{"formula": "Cs2NiO2", "sg": "I4/mmm", "xc": "PBE", "largest site-resolved magnetic moment [μB]": 1.17, "magnetisation μ0M [T]": 0.00, "ferromagnetic stabilization energy relative to the lowest competing magnetic order [meV per magnetic atom]": -6}
{"formula": "Mn2TeO6", "sg": "P21/c", "xc": "r²SCAN+U", "largest site-resolved magnetic moment [μB]": 3.37, "magnetisation μ0M [T]": 0.96, "ferromagnetic stabilization energy relative to the lowest competing magnetic order [meV per magnetic atom]": 4}
{"formula": "cobalt(II) chloride (CoCl2)", "sg": "I41/amd", "xc": "r²SCAN+rVV10", "largest site-resolved magnetic moment [μB]": 2.60, "magnetisation μ0M [T]": 0.57, "ferromagnetic stabilization energy relative to the lowest competing magnetic order [meV per magnetic atom]": 5, "measured": "CoCl2 (rhombohedral, R-3m): ordered moment = 3.1 μB (for Co, neutron diffraction)"}
{"formula": "Cr2TaO6", "sg": "P42/mnm", "xc": "PBE", "largest site-resolved magnetic moment [μB]": 2.04, "magnetisation μ0M [T]": 0.61, "modulus of the electron spin polarization P(EF) [%]": 100, "ferromagnetic stabilization energy relative to the lowest competing magnetic order [meV per magnetic atom]": 28}
{"formula": "Cu2CoMnS4", "sg": "I-42m", "xc": "r2SCAN", "remark": "the magnetic order is undecided", "largest site-resolved magnetic moment [μB]": 3.70, "magnetisation μ0M [T]": 0.24, "modulus of the electron spin polarization P(EF) [%]": 72, "ferromagnetic stabilization energy relative to the lowest competing magnetic order [meV per magnetic atom]": -69.9}
{"formula": "Rb4Fe3Cl12", "sg": "I4/mmm", "xc": "r²SCAN+U+rVV10", "largest site-resolved magnetic moment [μB]": 3.97, "magnetisation μ0M [T]": 0.00, "ferromagnetic stabilization energy relative to the lowest competing magnetic order [meV per magnetic atom]": -153}
{"formula": "CsBaFe4P4", "sg": "P4/mmm", "xc": "r2SCAN", "largest site-resolved magnetic moment [μB]": 2.55, "magnetisation μ0M [T]": 0.00, "modulus of the electron spin polarization P(EF) [%]": 0.0, "ferromagnetic stabilization energy relative to the lowest competing magnetic order [meV per magnetic atom]": -178}
{"formula": "ZrVF6", "sg": "R-3", "xc": "r²SCAN+U", "largest site-resolved magnetic moment [μB]": 2.26, "magnetisation μ0M [T]": 0.00, "ferromagnetic stabilization energy relative to the lowest competing magnetic order [meV per magnetic atom]": -3.2}